Simulation summary

[r2SCAN + Boltzmann transport with a constant mean free path] Cu2ScAl (Fm-3m), crystal structure from r2SCAN (remark: this method missed its lab check): apparent carrier concentration from the magnitude of the mean Hall coefficient at 295 K = 2.30 ×10²² cm⁻³, Hall mobility per nm of mean free path at 295 K = 2.19 cm²/(V s)
[r2SCAN with spin–orbit coupling + Boltzmann transport with a constant mean free path] RhB (P63/mmc), r2SCAN structure (remark: the same calculation in r2SCAN missed its lab check): apparent carrier concentration from the magnitude of the mean Hall coefficient at 295 K = 5.44 ×10²² cm⁻³, Hall mobility per nm of mean free path at 295 K = 0.626 cm²/(V s)
[PBEsol + Boltzmann transport with a constant mean free path] LiCaSn (P-6m2), r2SCAN structure (remark: the same calculation in r2SCAN missed its lab check): apparent carrier concentration from the magnitude of the mean Hall coefficient at 295 K = 0.414 ×10²² cm⁻³, Hall mobility per nm of mean free path at 295 K = 4.28 cm²/(V s)
[PBEsol + Boltzmann transport with a constant mean free path] La3Ni4Si4 (Immm), relaxed using the r2SCAN functional, a the shortest axis and c the longest (remark: the same calculation in r2SCAN missed its lab check): apparent carrier concentration from the magnitude of the mean Hall coefficient at 295 K = 5.68 ×10²² cm⁻³, Hall mobility per nm of mean free path at 295 K = 0.746 cm²/(V s)
[r2SCAN with spin–orbit coupling + Boltzmann transport with a constant mean free path] TlCu6S4 (I4/mmm), crystal structure from r2SCAN (remark: the same calculation in r2SCAN missed its lab check; so anisotropic that a polycrystal's value can lie far from the mean): apparent carrier concentration from the magnitude of the mean Hall coefficient at 295 K = 0.862 ×10²² cm⁻³, Hall mobility per nm of mean free path at 295 K = 2.00 cm²/(V s)
[LAK + Boltzmann transport with a constant mean free path] ZrCuSn (Pnma), r2SCAN-optimized geometry with lattice parameters b < a < c (remark: the same calculation in r2SCAN missed its lab check; so anisotropic that a polycrystal's value can lie far from the mean): apparent carrier concentration from the magnitude of the mean Hall coefficient at 295 K = 1.10 ×10²² cm⁻³, Hall mobility per nm of mean free path at 295 K = 2.63 cm²/(V s)
[r2SCAN with spin–orbit coupling + Boltzmann transport with a constant mean free path] MoCo2B4 (Immm), relaxed using the r2SCAN functional, a the shortest axis and c the longest (remark: the same calculation in r2SCAN missed its lab check): apparent carrier concentration from the magnitude of the mean Hall coefficient at 295 K = 4.59 ×10²² cm⁻³, Hall mobility per nm of mean free path at 295 K = 0.926 cm²/(V s)
[PBEsol + Boltzmann transport with a constant mean free path] Ti2Cu (I4/mmm), crystal structure from r2SCAN (remark: the same calculation in r2SCAN missed its lab check): apparent carrier concentration from the magnitude of the mean Hall coefficient at 295 K = 4.10 ×10²² cm⁻³, Hall mobility per nm of mean free path at 295 K = 0.978 cm²/(V s)